According to DFT (LDA), Bi2CsMg4Sb in P4/mmm has a directional harmonic mean hole mass ⟨1/mh*⟩⁻¹ of 0.204 mₑ, an arithmetic mean of the Voigt and Reuss shear moduli of 18.24 GPa, an aggregate Young's modulus Y (VRH) of 45.13 GPa, a C11 of 65.38 GPa and a C12 of 15.18 GPa. According to PET-OMAD-S (machine-learned potential), BaTiIrGa in F-43m has a cell volume per atom of 18.9 Å³ per atom. According to N12, AlRhSr2 in R3m has a cell volume per atom of 31.7 Å³ per atom. According to DFT-r2SCAN, Ag2HfSO6 in R3 has a CBM effective mass of 0.41 mₑ. At the vdW-DF3-opt1 level, BaIPb in R-3m shows a lowest zone-center optical phonon frequency (negative if imaginary) of 38.19 cm^-1. According to PET-OMat-S (machine-learned potential), Cs3Rb2CuSbAs in R3m has a compression modulus of 14 GPa. According to DFT-r2SCAN, FeNbO6Pb2 in Fm-3m (+2.4% uniaxial strain along [110]) (remark: not the ground state) has a net magnetization of 0.50 Bohr magnetons per atom. At the DFT (LDA) level, Au2CoSn2 in P3m1 shows a DOS within ~0.2 eV of EF of 0.466 states/eV per atom.